When WCl5 adsorbed at a hydroxylated wurtzite ZnO(0001) surface bearing 5.6 OH in bridging sites per nm² (coverage 0.92 per nm², reacted: WOCl5 (with O from the surface, on Zn)) is calculated with HSE06-D3//r²SCAN+rVV10 (remark: not checked against measurements; the slab has an unscreened polarization field; other products may be lower), the adsorption energy of the reacted state relative to the gas-phase molecule (negative if exothermic) is -5.11 eV.

When CF2 adsorbed on amorphous Ta2O5 with 4.7 OH per nm² (coverage 0.79 per nm², reacted: CHF2 (with H from the surface, on O)) is calculated with RPBE-D3//r²SCAN+rVV10 (remark: not checked against measurements; one small patch, and a learned potential made the glass; the surface is metastable, as it has a lower form; other products may be lower), the adsorption energy of the reacted state relative to the gas-phase molecule (negative if exothermic) is -3.06 eV.

When atomic N adsorbed on α-cristobalite SiO2(101) with 4.9 OCH3 per nm² (coverage 0.61 per nm², reacted: NH2 (with H2 from the surface, on C)) is calculated with HSE06-D3//r²SCAN+rVV10 (remark: not checked against measurements; other products may be lower), the adsorption energy of the reacted state relative to the gas-phase molecule (negative if exothermic) is -3.46 eV.

We ran rev-vdW-DF2//r²SCAN+rVV10 on the β-Si3N4(10-10) surface bearing 4.5 NH2 and 4.5 NH per nm², with adsorbed O3 (coverage 0.76 per nm², reacted: split into NOH2 (with NH2 from the surface, unbound) and O2 (on Si), 1 O-O bond opened) (remark: not checked against measurements; other products may be lower) and found that its adsorption energy of the reacted state relative to the gas-phase molecule (negative if exothermic) is -1.44 eV.